First-principles data

1. ordered CdTe<sub>0.75</sub>S<sub>0.25</sub> (P-43m): PBEsol formation energy -0.42 eV per atom
2. NbSSe (R3m): r2SCAN+rVV10 density of states within about 0.2 eV of the Fermi level 0.854 states/eV per atom, mean Fermi velocity 2.388 10⁵ m/s
3. Ta<sub>2</sub>CP (P4/mmm): LDA density of states within about 0.4 eV of the Fermi level 0.456 states/eV per atom, energy of mixing from TaC and TaP in the Fm-3m structure 358.2 meV/atom
4. BaS (barium sulfide) (P6<sub>3</sub>/mmc), (11-20) slab, 8.7 Å thick layer: PBEsol electron affinity 2.06 eV; vs measured: BaS (cubic, Fm-3m): electron affinity 0.84 eV (800 K)